Computed values

Formula & Space group & Functional & Result \\
\hline
monoclinic SrBi$_4$Fe$_4$TiO$_{15}$ & Cm & r²SCAN+U & magnitude of the Fe spin magnetic moment with spin-orbit coupling 3.77 μ_B \\
tetragonal VRhPt$_6$ & P4/mmm & r²SCAN & magnitude of the V spin magnetic moment with spin-orbit coupling 1.38 μ_B; magnitude of the Rh spin magnetic moment with spin-orbit coupling 0.47 μ_B \\
triclinic RbOsH$_2$Cl$_8$ & P$\bar{1}$ & r²SCAN+rVV10 & magnitude of the Os spin magnetic moment with spin-orbit coupling 1.54 μ_B \\
monoclinic Rb$_2$InNpCl$_6$ & P2$_1$/c & r²SCAN+U & magnitude of the Np spin magnetic moment with spin-orbit coupling 3.57 μ_B; total spin magnetization with SOC 3.88 μB per formula unit \\